First-principles data

| Compound | System | Functional | Remark | Result |
|---|---|---|---|---|
| regular O atom near the a-HfO2/a-InGa3Zn2O8 interface | 3.0 Å into the amorphous HfO2 from interface 2, total charge +1, reaction: O-H → H on another O, sought towards the channel's middle | r2SCAN + transition-state theory with a kT/h prefactor | one path at one site in one model; not checked against measurements | lg(kf/s⁻¹), ZPE-corrected, at 125 °C -2.0; lg(kf/s⁻¹), ZPE-corrected, at 400 °C 4.3; log10(k_rev/s⁻¹) with zero-point energy correction at 125 °C -0.5; log10(k_rev/s⁻¹) with zero-point energy correction at 400 °C 5.2 |
| gallium dangling bond back-bonded to three nitrogen atoms near the interface of SiO2 on polar GaN faces | 0.7 Å into the GaN from interface 1, the Ga face, (0001), of GaN against SiO2, total charge 0, reaction: Ga-H + H′2 → Ga-H′ + HH′ | RPBE + transition-state theory with a kT/h prefactor | one path at one site in one model; an end point may not be fully relaxed; more than one step, with one saddle converged; not checked against measurements | lg(kf/s⁻¹), ZPE-corrected, at 125 °C 5.1; lg(kf/s⁻¹), ZPE-corrected, at 400 °C 8.5 |
| Si dangling bond backed by two Si and one O near the SiO2/Si0.75Ge0.25(001) interface, with the Si0.75Ge0.25 strained to Si | 0.7 Å into the Si0.75Ge0.25 from interface 2, total charge 0, reaction: Si-H + HF → Si-F + H2 | HSE06 + transition-state theory with a kT/h prefactor | one path at one site in one model; an end point may not be fully relaxed; not checked against measurements | lg(kf/s⁻¹), ZPE-corrected, at 125 °C -2.6; lg(kf/s⁻¹), ZPE-corrected, at 400 °C 4.0 |
| an O vacancy near the interface of amorphous HfO2 on amorphous InGaZn4O7 | 6.6 Å into the amorphous InGaZn4O7 from interface 2, total charge +2, reaction: H in the O vacancy + H on a nearby anion → the vacancy + H2 | r2SCAN + transition-state theory with a kT/h prefactor | one path at one site in one model; not checked against measurements | lg(kf/s⁻¹), ZPE-corrected, at 125 °C -6.7; lg(kf/s⁻¹), ZPE-corrected, at 400 °C 1.6; log10(k_rev/s⁻¹) with zero-point energy correction at 125 °C 1.2; log10(k_rev/s⁻¹) with zero-point energy correction at 400 °C 6.2 |
| missing O atom near the interface of a SiO2 film on Si(001) | 0.0 Å into the Si from interface 1, total charge 0, reaction: Si-Si + HF → Si-F + H-Si | HSE06 + transition-state theory with a kT/h prefactor | one path at one site in one model; an end point may not be fully relaxed; more than one step, with one saddle converged; the reactants have a lower arrangement; not checked against measurements | lg(kf/s⁻¹), ZPE-corrected, at 125 °C -4.7; lg(kf/s⁻¹), ZPE-corrected, at 400 °C 2.7 |
| N dangling bond (backed by two Si) near the interface of Si2N2O on Si(001) | 0.9 Å into the amorphous Si2N2O from interface 1, total charge -1, reaction: N-H + H in a bond of the channel → bare N + H2 | r2SCAN + transition-state theory with a kT/h prefactor | one path at one site in one model; the bonds that change differ from those named; not checked against measurements | lg(kf/s⁻¹), ZPE-corrected, at 125 °C -3.3; lg(kf/s⁻¹), ZPE-corrected, at 400 °C 3.6; log10(k_rev/s⁻¹) with zero-point energy correction at 125 °C 2.1; log10(k_rev/s⁻¹) with zero-point energy correction at 400 °C 6.7 |
| O vacancy near the amorphous SiO2/amorphous InGaZnO4 interface | 2.2 Å into the amorphous InGaZnO4 from interface 2, total charge +2, reaction: H in the O vacancy + H on a nearby anion → the vacancy + H2 | HISS + transition-state theory with a kT/h prefactor | one path at one site in one model; the reactants have a lower arrangement; not checked against measurements | lg(kf/s⁻¹), ZPE-corrected, at 125 °C -1.4; lg(kf/s⁻¹), ZPE-corrected, at 400 °C 4.7 |
| As dangling bond (backed by one Al, one Ga and one In) near the interface of Al2O3 on As-terminated In0.5Ga0.5As(001) | 1.1 Å into the In0.5Ga0.5As from interface 1, the upper As-terminated (001) face of In0.5Ga0.5As against Al2O3, total charge +1, reaction: As-H + H on an anion → bare As + H2 | HSE06 + transition-state theory with a kT/h prefactor | one path at one site in one model; the bonds that change differ from those named; not checked against measurements | lg(kf/s⁻¹), ZPE-corrected, at 125 °C 1.2; lg(kf/s⁻¹), ZPE-corrected, at 400 °C 6.2; log10(k_rev/s⁻¹) with zero-point energy correction at 125 °C 3.7; log10(k_rev/s⁻¹) with zero-point energy correction at 400 °C 7.7 |
| SiO2/Si0.5Ge0.5(001) interface with the Si0.5Ge0.5 strained to Si | Si dangling bond (backed by two Si and one Ge, a model of the Pb1 centre) near the interface, 1.0 Å into the Si0.5Ge0.5 from interface 1, total charge 0, reaction: Si-H → bare Si + H in a nearby bond | r2SCAN + transition-state theory with a kT/h prefactor | one path at one site in one model; the same calculation in HSE06 missed its lab check | lg(kf/s⁻¹), ZPE-corrected, at 125 °C -18.8; lg(kf/s⁻¹), ZPE-corrected, at 400 °C -5.6; log10(k_rev/s⁻¹) with zero-point energy correction at 125 °C 5.5; log10(k_rev/s⁻¹) with zero-point energy correction at 400 °C 8.8 |
| regular Si-O bond near the interface of SiO2 on the polar faces of Al0.25Ga0.75N | 1.6 Å into the amorphous SiO2 from interface 1, the metal face, (0001), of Al0.25Ga0.75N against SiO2, total charge 0, reaction: Si-O + H2 → Si-H + H-O | RPBE + transition-state theory with a kT/h prefactor | one path at one site in one model; may include a change elsewhere in the stack; not checked against measurements | lg(kf/s⁻¹), ZPE-corrected, at 125 °C -3.8; lg(kf/s⁻¹), ZPE-corrected, at 400 °C 3.3; log10(k_rev/s⁻¹) with zero-point energy correction at 125 °C -6.1; log10(k_rev/s⁻¹) with zero-point energy correction at 400 °C 1.9 |
| carbon dangling bond back-bonded to three silicon atoms near the interface of Al2O3 with the (0001) face of 4H-SiC | 1.0 Å into the 4H-SiC from interface 2, the C face, (000-1), of 4H-SiC against Al2O3, total charge +1, reaction: C-H → bare C + H in a nearby bond | HSE06 + transition-state theory with a kT/h prefactor | one path at one site in one model; this method missed its lab check | lg(kf/s⁻¹), ZPE-corrected, at 125 °C -20.9; lg(kf/s⁻¹), ZPE-corrected, at 400 °C -6.8 |
| three-coordinated Si defect (2 × Si, 1 × O neighbors) near the interface of Si(001) with a SiO2/HfO2 stack, SiO2 next to the Si | 0.5 Å into the Si from interface 4, the lower (001) face of Si against SiO2, total charge +1, reaction: Si-H + H on an anion → bare Si + H2 | r2SCAN + transition-state theory with a kT/h prefactor | one path at one site in one model; the reactants have a lower arrangement; the same calculation in HSE06 missed its lab check | lg(kf/s⁻¹), ZPE-corrected, at 125 °C 6.0; lg(kf/s⁻¹), ZPE-corrected, at 400 °C 9.0 |